Task: estimate the DFT-r2SCAN result for rutile VO2 [P42/mnm].
Answer: average DOS within approximately ±0.2 eV of the Fermi level 0.433 states/eV per atom, spin polarization around the Fermi energy 100 % and largest on-site spin moment 1.109 μ_B

Task: estimate the DFT-PBEsol result for tetragonal CrN2Ti [P4/mmm] ((110)-plane biaxial strain: -1.2%).
Answer: average DOS within approximately ±0.2 eV of the Fermi level 0.418 states/eV per atom, avg. Fermi velocity vF 4.745 10⁵ m/s, spin polarization around the Fermi energy 10.02 %, largest on-site spin moment 1.977 μ_B, ΔE vs. the undeformed cell 5.818 meV per atom and average in-plane normal stress (+ tensile, − compressive) -8.822 GPa

Task: estimate the DFT-PBEsol result for a sheet of HfSeTe (on the lattice of MoSeTe).
Answer: average DOS within approximately ±0.2 eV of the Fermi level 0.402 states/eV per atom

Q: What does DFT-PBE give for a two-dimensional crystal of Re2S3Se?
A: The average DOS within approximately ±0.2 eV of the Fermi level is 0.283 states/eV per atom.

Task: estimate the DFT-PBEsol result for orthorhombic N2TaW [Imm2] (+4.5% shear deformation between [100] and [001]).
Answer: average DOS within approximately ±0.2 eV of the Fermi level 0.353 states/eV per atom and avg. Fermi velocity vF 5.379 10⁵ m/s

Task: estimate the DFT (LDA) result for cubic Au2TlY [Fm-3m].
Answer: average DOS within approximately ±0.2 eV of the Fermi level 0.455 states/eV per atom and avg. Fermi velocity vF 8.408 10⁵ m/s

Q: What does DFT-PBE give for orthorhombic Au4GeP4Pb [Amm2] ((010)-plane biaxial strain: +1.5%)?
A: The average DOS within approximately ±0.2 eV of the Fermi level is 0.353 states/eV per atom, the ΔE vs. the undeformed cell is 6.597 meV per atom and the average in-plane normal stress (+ tensile, − compressive) is 3.260 GPa.

Q: What does DFT (LDA) give for cubic NbW3 [Pm-3m]?
A: The average DOS within approximately ±0.2 eV of the Fermi level is 1.421 states/eV per atom and the avg. Fermi velocity vF is 3.545 10⁵ m/s.